DFT results

α-cristobalite SiO2(101) with 4.9 single silanols per nm², band of the rock of CH2 bonded to C and N (mixed with the rock of CH3 bonded to C; the 3rd highest in wavenumber of 3 such; 3 modes per cell) at the reacting site after the step O-H* + Hf(NEt2)4 → O-Hf(NEt2)3* + HNEt2, 1.6 nm² cell by PBEsol (remark: such values missed their lab check in r2SCAN+rVV10; the product may have lower forms) → harmonic vibrational frequency (intensity-weighted average) 750 1/cm
Ru(0001)-(2×2)-O (hcp hollow, 1/4 ML), gain peak (mostly the rock of CH3 bonded to N; the highest in wavenumber of 3 such) in the infrared difference spectrum (after less before, reacting groups only, field normal to the surface, 20 cm-1 line width) of the step Ti(NMe2)4 → Ti(NMe2)3* + NMe2*, supercell cross-section 1.0 nm² by r²SCAN+rVV10 (remark: such values missed their lab check in r2SCAN+rVV10; the product may have lower forms) → harmonic vibrational wavenumber ν̃ 1262 1/cm
(0001) surface of β-Si3N4 bearing 6.0 NH2 and 6.0 NH per square nanometer, band of the antisymmetric N-C stretch of CH3 bonded to N (one mode per cell) at the reacting site after the step N-H* + SiMe2(NMe2)2 → N-SiMe2(NMe2)* + HNMe2, supercell cross-section 1.5 nm² by rev-vdW-DF2 (remark: such values missed their lab check in r2SCAN+rVV10; the product may have lower forms) → harmonic vibrational wavenumber ν̃ 1161 1/cm
theta-alumina, Ga_Al-H_i pair, charge +1, C1 symmetry, local vibrational mode: the 3rd highest of 3, a bend or wag of H across its bonds to O and O by r2SCAN → ω_harm 1424 1/cm, harmonic wavenumber for a supercell of 100 lattice sites with single-k-point sampling 1426 1/cm, harmonic frequency with the defect's H replaced by D 1038 1/cm